{"formula": "isolated neutral H–Ta diatomic system", "case": "spin-polarized (unrestricted), lowest state found", "xc": "scalar-relativistic MP2", "remark": "unlike r2SCAN's", "number of excess majority-spin electrons at a distance of 0.35 Å": 4, "number of excess majority-spin electrons at a distance of 0.4 Å": 4, "number of excess majority-spin electrons at a distance of 0.9 Å": 2, "number of excess majority-spin electrons at a distance of 1 Å": 2, "number of excess majority-spin electrons at a distance of 1.1 Å": 2, "number of excess majority-spin electrons at a distance of 1.2 Å": 2}
{"formula": "pair of neutral Ta atoms in vacuum", "case": "spin-polarized (unrestricted), lowest state found", "xc": "scalar-relativistic Hartree-Fock", "remark": "unlike r2SCAN's", "number of excess majority-spin electrons at a distance of 0.45 Å": 4, "number of excess majority-spin electrons at a distance of 0.5 Å": 2, "number of excess majority-spin electrons at a distance of 1.5 Å": 2, "number of excess majority-spin electrons at a distance of 1.8 Å": 4}
{"formula": "an isolated pair of neutral Nb and Sb atoms", "case": "lowest electronic state found, spin-unrestricted", "xc": "scalar-relativistic r²SCAN", "number of excess majority-spin electrons at a distance of 1.4 Å": 2, "number of excess majority-spin electrons at a distance of 1.5 Å": 4, "number of excess majority-spin electrons at a distance of 1.6 Å": 4, "number of excess majority-spin electrons at a distance of 1.8 Å": 4, "number of excess majority-spin electrons at a distance of 2 Å": 2, "number of excess majority-spin electrons at a distance of 2.2 Å": 2}
{"formula": "isolated neutral Ne–P diatomic system", "case": "spin-polarized (unrestricted), lowest state found", "xc": "scalar-relativistic r²SCAN", "number of excess majority-spin electrons at a distance of 0.8 Å": 1, "number of excess majority-spin electrons at a distance of 0.9 Å": 1, "number of excess majority-spin electrons at a distance of 1 Å": 1, "number of excess majority-spin electrons at a distance of 1.1 Å": 1, "number of excess majority-spin electrons at a distance of 1.2 Å": 1, "number of excess majority-spin electrons at a distance of 1.3 Å": 1}
{"formula": "isolated neutral Co–Au diatomic system", "case": "spin-polarized (unrestricted), lowest state found", "xc": "scalar-relativistic PBE0", "remark": "unlike r2SCAN's", "number of excess majority-spin electrons at a distance of 1 Å": 0.00, "number of excess majority-spin electrons at a distance of 1.5 Å": 4}
{"formula": "isolated neutral Ba–Hg diatomic system", "case": "spin-polarized (unrestricted), lowest state found", "xc": "scalar-relativistic Hartree-Fock", "remark": "unlike r2SCAN's", "number of excess majority-spin electrons at a distance of 0.7 Å": 6, "number of excess majority-spin electrons at a distance of 0.8 Å": 4}
{"formula": "an isolated pair of neutral Ni and Ru atoms", "case": "lowest electronic state found, spin-unrestricted", "xc": "scalar-relativistic LDA", "remark": "unlike r2SCAN's", "number of excess majority-spin electrons at a distance of 1.6 Å": 2}
{"formula": "isolated neutral Kr–Lu diatomic system", "case": "spin-polarized (unrestricted), lowest state found", "xc": "scalar-relativistic r²SCAN", "number of excess majority-spin electrons at a distance of 3.75 Å": 1}
{"formula": "isolated neutral V–I diatomic system", "case": "spin-polarized (unrestricted), lowest state found", "xc": "scalar-relativistic r²SCAN", "number of excess majority-spin electrons at a distance of 1.5 Å": 4, "number of excess majority-spin electrons at a distance of 1.6 Å": 4, "number of excess majority-spin electrons at a distance of 1.8 Å": 4, "number of excess majority-spin electrons at a distance of 2 Å": 4, "number of excess majority-spin electrons at a distance of 2.2 Å": 4}
{"formula": "isolated neutral Y–Mo diatomic system", "case": "spin-polarized (unrestricted), lowest state found", "xc": "scalar-relativistic ωB97M-V", "remark": "unlike r2SCAN's", "number of excess majority-spin electrons at a distance of 0.35 Å": 3}
{"formula": "an isolated pair of neutral Li and Mo atoms", "case": "lowest electronic state found, spin-unrestricted", "xc": "scalar-relativistic r²SCAN", "number of excess majority-spin electrons at a distance of 0.35 Å": 3, "number of excess majority-spin electrons at a distance of 0.4 Å": 3, "number of excess majority-spin electrons at a distance of 0.45 Å": 3, "number of excess majority-spin electrons at a distance of 0.5 Å": 3, "number of excess majority-spin electrons at a distance of 0.6 Å": 1, "number of excess majority-spin electrons at a distance of 0.7 Å": 1}
{"formula": "isolated neutral Mg–As diatomic system", "case": "spin-polarized (unrestricted), lowest state found", "xc": "scalar-relativistic r²SCAN", "number of excess majority-spin electrons at a distance of 0.2 Å": 3, "number of excess majority-spin electrons at a distance of 0.25 Å": 1, "number of excess majority-spin electrons at a distance of 0.3 Å": 1, "number of excess majority-spin electrons at a distance of 0.35 Å": 1, "number of excess majority-spin electrons at a distance of 0.4 Å": 1, "number of excess majority-spin electrons at a distance of 0.45 Å": 1}
{"formula": "isolated neutral Se–Re diatomic system", "case": "spin-polarized (unrestricted), lowest state found", "xc": "scalar-relativistic ωB97M-V", "remark": "unlike r2SCAN's", "number of excess majority-spin electrons at a distance of 2 Å": 3}
{"formula": "an isolated pair of neutral Rh and Tl atoms", "case": "lowest electronic state found, spin-unrestricted", "xc": "scalar-relativistic PBE0", "remark": "unlike r2SCAN's", "number of excess majority-spin electrons at a distance of 1 Å": 0.00}
{"formula": "pair of neutral Zn atoms in vacuum", "case": "spin-polarized (unrestricted), lowest state found", "xc": "scalar-relativistic r²SCAN", "remark": "spin-contaminated, so the true ground state's may differ", "number of excess majority-spin electrons at a distance of 1 Å": 2}
{"formula": "isolated neutral H–B diatomic system", "case": "spin-polarized (unrestricted), lowest state found", "xc": "scalar-relativistic ωB97M-V", "remark": "unlike r2SCAN's", "number of excess majority-spin electrons at a distance of 0.2 Å": 0.00}
{"formula": "isolated neutral V–Rb diatomic system", "case": "spin-polarized (unrestricted), lowest state found", "xc": "scalar-relativistic PBE0", "remark": "unlike r2SCAN's", "number of excess majority-spin electrons at a distance of 2 Å": 4, "number of excess majority-spin electrons at a distance of 2.2 Å": 4, "number of excess majority-spin electrons at a distance of 2.4 Å": 4}
{"formula": "an isolated pair of neutral Sc and Ga atoms", "case": "lowest electronic state found, spin-unrestricted", "xc": "scalar-relativistic r²SCAN", "number of excess majority-spin electrons at a distance of 1.2 Å": 0.00, "number of excess majority-spin electrons at a distance of 1.3 Å": 0.00, "number of excess majority-spin electrons at a distance of 1.4 Å": 0.00, "number of excess majority-spin electrons at a distance of 1.5 Å": 0.00, "number of excess majority-spin electrons at a distance of 1.6 Å": 0.00, "number of excess majority-spin electrons at a distance of 1.8 Å": 2}
{"formula": "an isolated pair of neutral Cs and La atoms", "case": "lowest electronic state found, spin-unrestricted", "xc": "scalar-relativistic r²SCAN", "number of excess majority-spin electrons at a distance of 1.1 Å": 2, "number of excess majority-spin electrons at a distance of 1.2 Å": 2, "number of excess majority-spin electrons at a distance of 1.3 Å": 4, "number of excess majority-spin electrons at a distance of 1.4 Å": 4, "number of excess majority-spin electrons at a distance of 1.5 Å": 6, "number of excess majority-spin electrons at a distance of 2.8 Å": 4}
{"formula": "an isolated pair of neutral Sb and Ir atoms", "case": "lowest electronic state found, spin-unrestricted", "xc": "scalar-relativistic r²SCAN", "number of excess majority-spin electrons at a distance of 1.6 Å": 0.00, "number of excess majority-spin electrons at a distance of 1.8 Å": 0.00, "number of excess majority-spin electrons at a distance of 2 Å": 0.00, "number of excess majority-spin electrons at a distance of 2.2 Å": 0.00}
{"formula": "an isolated pair of neutral Ru and Cd atoms", "case": "lowest electronic state found, spin-unrestricted", "xc": "scalar-relativistic r²SCAN", "number of excess majority-spin electrons at a distance of 0.35 Å": 4, "number of excess majority-spin electrons at a distance of 0.4 Å": 4, "number of excess majority-spin electrons at a distance of 0.45 Å": 4, "number of excess majority-spin electrons at a distance of 0.5 Å": 4, "number of excess majority-spin electrons at a distance of 0.6 Å": 0.00, "number of excess majority-spin electrons at a distance of 0.7 Å": 0.00}
{"formula": "isolated neutral Li–Na diatomic system", "case": "spin-polarized (unrestricted), lowest state found", "xc": "scalar-relativistic MP2", "remark": "unlike r2SCAN's", "number of excess majority-spin electrons at a distance of 0.2 Å": 0.00}
{"formula": "isolated neutral Ti–V diatomic system", "case": "spin-polarized (unrestricted), lowest state found", "xc": "scalar-relativistic Hartree-Fock", "remark": "unlike r2SCAN's", "number of excess majority-spin electrons at a distance of 1.8 Å": 1}
{"formula": "isolated neutral I–Re diatomic system", "case": "spin-polarized (unrestricted), lowest state found", "xc": "scalar-relativistic ωB97M-V", "remark": "unlike r2SCAN's", "number of excess majority-spin electrons at a distance of 0.6 Å": 2, "number of excess majority-spin electrons at a distance of 1.6 Å": 4, "number of excess majority-spin electrons at a distance of 2.4 Å": 4}